dangling-bond center on nitrogen bonded to two silicon atoms in the interfacial region of SiO₂ on Si₃N₄, 6.0 Å into the amorphous Si3N4 from interface 2, Fermi level at the VBM of amorphous Si3N4, against H2 molecules by HISS (remark: one site in one model; not checked against measurements) → formation energy in charge state +1, referenced to the H-passivated site 2.25 eV, formation energy in charge state 0, referenced to the H-passivated site 2.76 eV, formation energy in charge state -1, referenced to the H-passivated site 4.66 eV
Si dangling bond with two Si and one O back bonds near the interface of Si(001) with a HfO₂/SiO₂ stack, 0.6 Å into the Si from interface 1, the upper (001) face of Si against SiO2, Fermi level at the VBM of Si, against H2 molecules by DFT-HSE06 (remark: one site in one model; not checked against measurements) → formation energy in charge state +1, referenced to the H-passivated site 0.85 eV, formation energy in charge state 0, referenced to the H-passivated site 1.26 eV, formation energy in charge state -1, referenced to the H-passivated site 2.61 eV
model 2 of the SiO₂/Si(110) interface, Si dangling bond (backed by three Si, a centre of the Pb family) near the interface, 1.2 Å into the Si from interface 1, Fermi level at the VBM of Si, against H2 molecules by DFT-r2SCAN (remark: one site in one model; not checked against measurements) → formation energy in charge state +1, referenced to the H-passivated site 1.14 eV, formation energy in charge state 0, referenced to the H-passivated site 1.03 eV, formation energy in charge state -1, referenced to the H-passivated site 1.79 eV
Ge dangling bond (back-bonds to two Ge and one Si) near the interface of SiO₂ on strain-relaxed Si₀.₂₅Ge₀.₇₅(001), 0.5 Å into the Si0.25Ge0.75 from interface 2, Fermi level at the VBM of Si0.25Ge0.75, against H2 molecules by DFT-HSE06 (remark: one site in one model; not checked against measurements) → formation energy in charge state +1, referenced to the H-passivated site 1.32 eV, formation energy in charge state 0, referenced to the H-passivated site 0.91 eV, formation energy in charge state -1, referenced to the H-passivated site 1.25 eV
As dangling bond, one As, one Ga and one In backbond, near the Al₂O₃/In₀.₅Ga₀.₅As(001) interface with As-terminated In₀.₅Ga₀.₅As, 1.3 Å into the In0.5Ga0.5As from interface 2, the lower As-terminated (001) face of In0.5Ga0.5As against Al2O3, Fermi level at the VBM of In0.5Ga0.5As, against H2 molecules by DFT-HSE06 (remark: one site in one model; not checked against measurements) → formation energy in charge state 0, referenced to the H-passivated site 0.70 eV, formation energy in charge state -1, referenced to the H-passivated site 0.54 eV
threefold-coordinated Ge atom with one dangling bond and three Ge neighbours, near the interface between GeO₂ and Ge(001) (model no. 2), 2.3 Å into the Ge from interface 1, Fermi level at the VBM of Ge, against H2 molecules by DFT-HSE06 (remark: one site in one model; not checked against measurements) → formation energy in charge state +1, referenced to the H-passivated site 1.10 eV, formation energy in charge state 0, referenced to the H-passivated site 0.86 eV, formation energy in charge state -1, referenced to the H-passivated site 0.84 eV
near-interface N-Ga3 dangling bond for HfO<sub>2</sub> on GaN(0001), 1.3 Å inside GaN from interface 2 between its (000-1) N face and HfO<sub>2</sub>, Fermi level at the GaN valence band maximum, H<sub>2</sub> molecule as reference by DFT-HSE06 (remark: one site in one model; not checked against measurements) → formation energy in charge state 0, referenced to the H-passivated site 2.40 eV, formation energy in charge state -1, referenced to the H-passivated site 3.88 eV
a C dangling bond (backed by three Si) near the interface of SiO2 on 4H-SiC(1-100), 1.4 Å into the 4H-SiC from interface 2, Fermi level at the VBM of 4H-SiC, against H2 molecules by HISS (remark: one site in one model; not checked against measurements) → formation energy in charge state +1, referenced to the H-passivated site 2.31 eV, formation energy in charge state 0, referenced to the H-passivated site 2.18 eV, formation energy in charge state -1, referenced to the H-passivated site 4.34 eV